Computed values

At the PBEsol level, neutral V(Ga) (site 2 of 3) in Y-Pt-Ga compound Y₂PtGa₈ (P4/mmm) (33-atom supercell, referenced to the pure elements) shows a formation enthalpy of 1.15 eV.

At the MACE-MPA-0 (machine-learned potential) level, the Ti-Mo-Pt-Al compound TiMoPt₂Al₄ (Pmm2) shows a cell volume per atom of 15.5 Å3/atom.

At the PET-OMat-S (machine-learned potential) level, BaPtAuAsSb (P4/nmm) shows a formation enthalpy of -0.71 eV atom⁻¹.

At the BEEF-vdW level, Ir3Rh3Pt (R-3) (remark: doubtful: it includes the strain energy of another functional's geometry) shows a formation enthalpy of 0.02 eV atom⁻¹.

At the r2SCAN+SOC level, a (100)-oriented surface of Ba-Pd-In-Sn compound BaPdInSn₂ (I4mm) (film 9.7 angstroms in thickness) shows a mean density of states in a window of roughly ±0.2 eV centred on E_F of 0.531 states/eV per atom.

According to MACE-MPA-0 (machine-learned potential), neutral Nbᵢ in Y-Nb-Ru compound YNb₂Ru₃ (P4/mmm) (24-atom supercell, referenced to the pure elements) has a formation enthalpy of 5.28 eV.

According to PBEsol, SrPt₂InSb (strontium platinum indium antimonide) (P2₁/m) has a cell volume per atom of 22.7 Å3/atom.

At the PBEsol level, Ti₂SnN (titanium tin nitride) (R3m) shows a C13 of 108.0 GPa, a C33 of 281.6 GPa, a C44 of 94.09 GPa, a Poisson's ratio (Voigt–Reuss–Hill average) of 0.278, a longitudinal sound velocity v_l (polycrystalline) of 6.290 km s⁻¹ and a transverse sound velocity v_t of the polycrystalline aggregate of 3.487 km s⁻¹.

At the PET-OMAD-S (machine-learned potential) level, a (100)-oriented surface of NaCd₂InS₄ (sodium cadmium indium sulfide) (I4̄2m) (film 15.1 angstroms in thickness) shows a surface energy γ of 0.56 J/m^2.

According to r2SCAN+D3(BJ), the Ti-Nb compound Ti₄Nb₃ (I4/mmm) has a formation enthalpy of 0.06 eV atom⁻¹.

At the r2SCAN level, the (110) SnSi₃C₂Ge₂ surface (Fmm2) (film 9.8 angstroms in thickness) shows a mean nearest-neighbour (NN) spacing of 2.049 angstrom, a film thickness (nucleus to nucleus) of 9.971 angstrom and a minimum interatomic distance of 1.822 angstrom.

At the HSE06 level, the (010) surface of Hf5Zr2N2 (C2/m) (8.8 Å film) shows an electron work function of 3.41 eV.